Computed values

formula & method & remark & valence band discontinuity ΔE$_v$ (positive if higher in the film) [eV] & conduction band discontinuity ΔE$_c$ (positive if higher in the film) [eV] \\
\hline
aluminum antimonide (100) (F$\bar{4}$3m) covered by ScPtSb(100) (F$\bar{4}$3m), lattice match 2 & r2SCAN+rVV10 with HSE06 band edges & - & 0.714 & -0.0633 \\
P-3m1 CaZn2As2(10-11) on I-42d ZnCN2(110) & r2SCAN+rVV10 with HSE06 band edges & - & 2.88 & -0.827 \\
arsenic telluride (100) (C2/m) covered by boron carbide (010) (Cm) & r2SCAN+rVV10 with HSE06 band edges & - & -1.18 & 1.94 \\
R-3m KLaS2(0001) on R-3m KNdS2(0001), fit 3 & r2SCAN+rVV10 with HSE06 band edges & 4f levels left out & -0.124 & 0.249 \\
BaCu$_4$S$_3$(011) (Cmcm) covered by Ga$_2$AsP(100) (P$\bar{4}$m2) [zincblende (110)] & r2SCAN+rVV10 with HSE06 band edges & - & 0.271 & 1.16 \\
titanium nickel tin (110) (F$\bar{4}$3m) covered by gallium arsenide (110) (F$\bar{4}$3m) & r2SCAN+rVV10 with HSE06 band edges & - & -0.373 & 0.337 \\
P-3m1 AgScSe2(10-12) on P41212 TeO2(100) & r2SCAN+rVV10 with HSE06 band edges & - & 2.52 & -0.256 \\
aluminum phosphide (110) (F$\bar{4}$3m) covered by germanium dioxide (10$\bar{1}$0) (P3$_1$21) & r2SCAN+rVV10 with HSE06 band edges & - & -2.51 & 0.654 \\